RPA@r2SCAN run on Sb2CuCS2 (P3m1) finished: formation energy = 0.37 eV/atom
vdW-DF3-opt2 run on intermetallic Ti2NbSn (Cmcm) (remark: doubtful: it includes the strain energy of another functional's geometry) finished: formation energy = -0.34 eV/atom
r²SCAN run on Ga2B4N3P3 (P3m1) finished: formation energy = -0.26 eV/atom
PBEsol run on intermetallic CoMn (Pnma) finished: formation energy = -0.07 eV/atom
PBEsol run on intermetallic MgZrIn (P4/nmm) finished: formation energy = -0.16 eV/atom
SevenNet-0 (machine-learned potential) run on Cu2HgPbSeTe3 (Cm) finished: formation energy = -0.18 eV/atom
r2SCAN+D3(BJ) run on HAlS2 (Pmn21) finished: formation energy = -0.90 eV/atom
SOGGA11 run on Ca6SnSiO2 (P4/mmm) finished: formation energy = -1.38 eV/atom
RPA@r2SCAN run on SbAlO3 (R3m) finished: formation energy = -2.30 eV/atom
LDA run on KUCuS3 (Cmcm) finished: formation energy = -1.24 eV/atom
SevenNet-l3i5 (machine-learned potential) run on NbPbAs (niobium lead arsenide) (P4/nmm) finished: formation energy = 0.16 eV/atom
HSE06 run on intermetallic Sc4ZrAg (P4/mmm) finished: formation energy = -0.06 eV/atom
rev-vdW-DF2 run on WReS4 (tungsten rhenium sulfide) (P-6m2) finished: formation energy = -0.67 eV/atom
HSE06 run on CuIn2BiSe2 (copper indium bismuth selenide) (I-4m2) finished: formation energy = -0.35 eV/atom
HSE06 run on La3Cu2Zn4 (C2/m) finished: formation energy = -0.30 eV/atom
r2SCAN+D3(BJ) run on Al3P2As (P3m1) (remark: doubtful: it includes the strain energy of another functional's geometry) finished: formation energy = -0.68 eV/atom
SOGGA run on HfZrVN2 (hafnium zirconium vanadium nitride) (Cm) finished: formation energy = -1.56 eV/atom
HSE06 run on CaMgPH (R-3m) (remark: doubtful: it includes the strain energy of another functional's geometry) finished: formation energy = -0.87 eV/atom
MS0 run on Hg3STe2 (P1) (remark: doubtful: it includes the strain energy of another functional's geometry) finished: formation energy = -0.16 eV/atom
PBEsol run on Pb5Se5O (C2/m) finished: formation energy = -0.40 eV/atom
HSE06 run on Y2SnN (yttrium tin nitride) (P63/mmc) (remark: doubtful: it includes the strain energy of another functional's geometry) finished: formation energy = -1.27 eV/atom
PBEsol run on Ta3Pb3C4Ge2 (Pmm2) finished: formation energy = 0.97 eV/atom
HSE06 run on SbB7P6As2 (P3m1) (remark: doubtful: it includes the strain energy of another functional's geometry) finished: formation energy = -0.30 eV/atom
RPA@r2SCAN run on CsPF4 (C2) finished: formation energy = -2.59 eV/atom
r2SCAN+rVV10 run on Au2RuBr6 (gold ruthenium bromide) (R-3) finished: formation energy = -0.35 eV/atom
MACE-MPA-0 (machine-learned potential) run on HfAlS2 (R-3m) finished: formation energy = -0.96 eV/atom
PET-OMAD-S (machine-learned potential) run on MgHgSn2Sb4 (magnesium mercury tin antimonide) (I-4) finished: formation energy = -0.02 eV/atom
AM05 run on MoSTe (Imma) (remark: doubtful: it includes the strain energy of another functional's geometry) finished: formation energy = -0.04 eV/atom
MACE-MPA-0 (machine-learned potential) run on RhFe (I41/amd) finished: formation energy = 0.01 eV/atom
RPA@r2SCAN run on TiCu2Al (P63/mmc) finished: formation energy = -0.24 eV/atom
SCAN+rVV10 run on YTeS (Cm) (remark: doubtful: it includes the strain energy of another functional's geometry) finished: formation energy = -1.60 eV/atom
r²SCAN run on KMoOsO6 (potassium molybdenum osmium oxide) (P312) finished: formation energy = -1.68 eV/atom